HSE06 ΔSCF on r²SCAN+rVV10 geometries predicts that a surface Al atom (bonded to 3 O, and to C of the adsorbate; 0.4 Å above the adsorbate-free surface's top heavy atom) beside intact adsorbed pyrrole on clean (0001)-oriented α-Al2O3 surface (adsorbed at a surface density of 0.73 × 10¹⁴ per cm²) (remark: its calibration, in a metal, may not carry over) has an Al 2p3/2 core-electron binding energy (CEBE) from the adsorbate-free substrate's vacuum level on a scale anchored to one measured line of 78.25 eV.